Computed values

The (110) face of Al2CuNiRu in I4mm (8.4 Å film) was studied in HISS, where its DOS within ~0.2 eV of EF equals 0.287 states/eV per atom.

Within HISS, the (10-10) surface of HfMo2N3 in P6322 (4.3 Å film) is found to have a DOS within ~0.2 eV of EF of 0.361 states/eV per atom.

Within SCAN+rVV10, the (001) face of body-centered cubic tantalum metal (11.5 Å film) is found to have a DOS within ~0.2 eV of EF of 1.036 states/eV per atom.

The (101) surface of Ta3WRu2 in P4/mmm (6.0 Å film) was studied in PBEsol, where its DOS within ~0.2 eV of EF equals 1.093 states/eV per atom.

Within LDA, a two-dimensional (2D) nanosheet of CoFePI in Pmm2 (1 layer) is found to have a DOS within ~0.2 eV of EF of 0.604 states/eV per atom.

Within rVV10, a two-dimensional (2D) nanosheet of Ta2Te3 in C2/m (2 layers) is found to have a DOS within ~0.2 eV of EF of 0.472 states/eV per atom.

Within PBEsol, a (101)-oriented slab of Al5Cu2 (about 8 Å thick) (remark: doubtful) is found to have a DOS within ~0.2 eV of EF of 0.345 states/eV per atom.

Within PBEsol, MoTa3 in Immm is found to have a DOS within ~0.2 eV of EF of 0.926 states/eV per atom and a mean Fermi speed of 4.933 10⁵ m/s.

Within r²SCAN, a (10-11)-oriented slab of TaTi2 (about 9 Å thick) is found to have a DOS within ~0.2 eV of EF of 1.622 states/eV per atom.

The (101) face of PdSr2 in I4/mcm (12.7 Å film) was studied in r²SCAN, where its DOS within ~0.2 eV of EF equals 0.544 states/eV per atom.

Within r²SCAN, the (110) surface of DyAu2In in Fm-3m (4.9 Å film) (remark: doubtful) is found to have a DOS within ~0.2 eV of EF of 0.903 states/eV per atom.

Within optPBE-vdW, the (100) face of SnTe5 in P2/m (16.4 Å film) is found to have a DOS within ~0.2 eV of EF of 0.751 states/eV per atom.

Within rev-vdW-DF2, a (100)-oriented slab of InSrN (about 10 Å thick (on the ordered crystal's own axes), with Ag for the outermost In) is found to have a DOS within ~0.2 eV of EF of 0.671 states/eV per atom.

A two-dimensional (2D) nanosheet of AlGeTe3 in Cmc21 (2 layers) was studied in vdW-DF2, where its DOS within ~0.2 eV of EF equals 0.469 states/eV per atom.

The (10-10) face of GaNi4Zr2Sb in P-3m1 (10.7 Å film) was studied in mTASK, where its DOS within ~0.2 eV of EF equals 0.622 states/eV per atom.

The (001) face of TaTiGe in I4/mmm (7.1 Å film) was studied in LDA, where its DOS within ~0.2 eV of EF equals 0.801 states/eV per atom.

Within r²SCAN+SOC, the (10-11) face of barium disilicide in P6/mmm (14.5 Å film) is found to have a DOS within ~0.2 eV of EF of 0.376 states/eV per atom.

The (100) surface of Sn2HgBi2 in P-1 (8.8 Å film) was studied in r²SCAN (remark: doubtful), where its DOS within ~0.2 eV of EF equals 0.413 states/eV per atom.

Y2CuGa in Fm-3m was studied in mBEEF, where its DOS within ~0.2 eV of EF equals 0.612 states/eV per atom and its mean Fermi speed equals 3.310 10⁵ m/s.

InZn3Ca2 in Cm was studied in r²SCAN+D3(BJ)-ATM, where its DOS within ~0.2 eV of EF equals 0.434 states/eV per atom.

The (110) surface of Ti3CuZn2 in P4/mmm (5.9 Å film) was studied in HSE06, where its DOS within ~0.2 eV of EF equals 0.777 states/eV per atom.

Within HISS+SOC, the (11-20) face of ordered Ba0.5Sr0.5F in R-3m (6.6 Å film) is found to have a DOS within ~0.2 eV of EF of 0.263 states/eV per atom.

The (100) face of CoMgGe in P4/nmm (17.3 Å film) was studied in PBEsol, where its DOS within ~0.2 eV of EF equals 0.735 states/eV per atom.

A (110)-oriented slab of GaRuMg (about 14 Å thick, with Sn for the outermost Ga) was studied in r²SCAN, where its DOS within ~0.2 eV of EF equals 0.654 states/eV per atom.

Within HSE12, the (11-20) face of PdCo6Fe in P3m1 (6.3 Å film) (remark: doubtful: the run may have ended in a false, metastable or unconverged electronic or spin state) is found to have a DOS within ~0.2 eV of EF of 0.120 states/eV per atom and a spin polarisation in the vicinity of the Fermi level of 65.49 %.

Within r²SCAN, the (100) surface of IrB2 in Pmmn (6.3 Å film) is found to have a DOS within ~0.2 eV of EF of 0.224 states/eV per atom.

Within PBEsol, GaCuAuSc in F-43m is found to have a DOS within ~0.2 eV of EF of 0.371 states/eV per atom, a mean Fermi speed of 6.329 10⁵ m/s, a modulus of rigidity (Hill average) of 19.50 GPa, an isotropic Young's modulus in the Voigt–Reuss–Hill (VRH) scheme of 55.58 GPa, an elastic constant C11 of 132.0 GPa and an elastic constant C12 of 119.1 GPa.

The (101) face of SnGaPt4 in P4/mmm (6.8 Å film) was studied in PBEsol (remark: doubtful), where its DOS within ~0.2 eV of EF equals 0.465 states/eV per atom.

NiPdCo6 in P3m1 was studied in BEEF-vdW, where its DOS within ~0.2 eV of EF equals 0.967 states/eV per atom, its spin polarisation in the vicinity of the Fermi level equals -68.77 % and its highest spin magnetic moment among all atomic sites equals 1.798 Bohr magnetons.

A (100)-oriented slab of Ag3Au4Pd (about 10 Å thick ({110} on the underlying tetragonal axes), with Cd for the outermost Ag) was studied in PBEsol (remark: doubtful), where its DOS within ~0.2 eV of EF equals 0.280 states/eV per atom.

The (100) face of ThCr2Si2-type Fe2HoSi2 (3.9 Å film) was studied in PBEsol (remark: doubtful), where its DOS within ~0.2 eV of EF equals 1.680 states/eV per atom and its spin polarisation in the vicinity of the Fermi level equals -62.73 %.

Within HSE03, the (001) face of CrSc2C2 in C2/m (5.5 Å film) is found to have a DOS within ~0.2 eV of EF of 0.504 states/eV per atom.